We ran Boltzmann equation in r²SCAN, with Li's mass set to 60 on LiScVO4 (Imma) (temperature: 300, mass of: Li, mass: 60.0) (remark: without scattering by spins) and found that its lattice thermal conductivity along b at 300 K by the Boltzmann equation in r2SCAN, with one element's mass changed is 4.48 W/(m K) and its lattice thermal conductivity along c at 300 K by the Boltzmann equation in r2SCAN, with one element's mass changed is 5.04 W/(m K).
When Gd2Ni2Cl (P-6m2) (temperature: 300, mass of: Ni, mass: 1.0) is calculated with Boltzmann equation in r²SCAN+rVV10, with Ni's mass set to 1 (remark: without scattering by electrons or spins; metallic, and in good metals electrons carry most of the heat; the lattice part leaves out scattering by electrons, so may be too high), the lattice thermal conductivity along b at 300 K by the Boltzmann equation in r2SCAN, with one element's mass changed is 2.67 W/(m K) and the lattice thermal conductivity along c at 300 K by the Boltzmann equation in r2SCAN, with one element's mass changed is 0.86 W/(m K).
When Ti4GaAlN2 (P-6m2) (temperature: 300, mass of: Ga, mass: 114.8) is calculated with Boltzmann equation in r²SCAN, with Ga's mass set to 114.8 (remark: without scattering by electrons; metallic, and in good metals electrons carry most of the heat; the lattice part leaves out scattering by electrons, so may be too high), the lattice thermal conductivity along b at 300 K by the Boltzmann equation in r2SCAN, with one element's mass changed is 22.67 W/(m K) and the lattice thermal conductivity along c at 300 K by the Boltzmann equation in r2SCAN, with one element's mass changed is 7.37 W/(m K).
We ran Boltzmann equation in r²SCAN, with In's mass set to 300 on Mg2InN (P63/mmc) (temperature: 300, mass of: In, mass: 300.0) (remark: without scattering by electrons; metallic, and in good metals electrons carry most of the heat; the lattice part leaves out scattering by electrons, so may be too high) and found that its lattice thermal conductivity along b at 300 K by the Boltzmann equation in r2SCAN, with one element's mass changed is 9.80 W/(m K) and its lattice thermal conductivity along c at 300 K by the Boltzmann equation in r2SCAN, with one element's mass changed is 1.92 W/(m K).